Mg₃In₂O₆ in R3m / r²SCAN+rVV10 / heat of formation -2.38 eV/atom
LaPtInO₆ in P312 / MS2 (remark: doubtful: it includes the strain energy of another functional's geometry) / heat of formation -1.62 eV/atom
C₃H₉IPb in P2₁/m / rVV10 / heat of formation -0.13 eV/atom
TaPd₇ in Fm3̄m / mBEEF / heat of formation -0.27 eV/atom